Computed values

hydrogen-free a-SiOC containing 9 at.% carbon (Si$_{42}$C$_{10}$O$_{64}$ cell), one NH3 molecule, most stable site in a single supercell, center 2.42 Å from the nearest unperturbed host atom, shortest guest–host distance d(N–Si) = 2.03 Å by PBE0-D3(BJ) on r2SCAN+rVV10 geometries (remark: not checked against measurements; the glass is a bond-switching model; for the intact gas, which may also react with the glass) -> solution energy (from the free gas, negative if bound) -0.75 eV
wurtzite Al$_{0.67}$Sc$_{0.33}$N alloyed with Ca and Ti at 4.17% and 4.17% of the cation sites, respectively, fully relaxed, single Al$_{28}$Sc$_{16}$Ti$_{2}$Ca$_{2}$N$_{48}$ SQS, single domain by DFT-LDA (remark: the same calculation in r2SCAN+rVV10 missed its lab check) -> piezoelectric constant d33 44.4 pm/V, piezoelectric constant d31 -15.7 pm/V, piezoelectric constant d15 -2.6 pm/V, piezoelectric constant d33,f of a clamped film (along c) 17.82 pm/V
boron nitride (BN) (space group F$\bar{4}$3m), H$_{\mathrm{i}}$ defect, in the q = -1 charge state by r2SCAN meta-GGA -> on-site force constant of H (softest direction) 13.1 eV/Å², on-site force constant of H (intermediate direction) 13.1 eV/Å², on-site force constant of H (stiffest direction) 25.0 eV/Å²
Mo_i in amorphous Zn$_{2}$SiO$_{4}$, charge state q = +3, arithmetic mean over cells by HSE06 on r2SCAN geometries (remark: not checked against measurements; a learned potential made the glass; a saddle is unconfirmed) -> barrier to migrate 10 Å from its lowest site 4.27 eV
clean RuAl(110) surface, surface Al atom (bonded to 6 Ru and 4 Al, and to Cl and Mo of the adsorbate; 0.2 Å below the adsorbate-free surface's top heavy atom) beside intact adsorbed MoO2Cl2, adsorbed at a surface density of 1.00 × 10¹⁴ per cm² by r2SCAN ΔSCF on r2SCAN+rVV10 geometries (remark: its lab check passed, but had no case like this; partly dissociated, with a bond stretched by over 18%; its calibration, in a metal, may not carry over; at best metastable, as a reacted form is lower) -> core-level Al 2p3/2 binding energy (from the Fermi level, calibrated to one measured line) 72.21 eV
AlMeCl2 adsorbed on α-cristobalite SiO2(101) with 2.4 OSiMe3 and 2.4 OH per nm², intact molecule, surface coverage 0.61 nm^-2 by r2SCAN+rVV10 (remark: distant slab atoms move, so it may depend on the cell's size; one of several forms of this termination) -> deformation energy of the surface 0.49 eV, deformation energy of the adsorbate 0.38 eV, interaction energy of the deformed adsorbate and surface -2.29 eV, nonlocal dispersion term of the adsorption energy -0.52 eV
bond-breaking step CH$_{3}$CH(CH$_{3}$)OH* → CH$_{3}$C(CH$_{3}$)OH* + H* on fluorine-precovered iridium (111), 11.6 F nm⁻², surface cell area 1.03 nm² by RPBE//rev-vdW-DF2 (remark: the barrier may be too low, as DFT didn't follow the whole path) -> activation barrier from the adsorbed reactant 0.66 eV
the reaction Si2* → 2 Si* on Al-terminated Al3Ta(110) by rev-vdW-DF2 (remark: not checked against measurements) -> reaction energy (each species adsorbed separately) 0.72 eV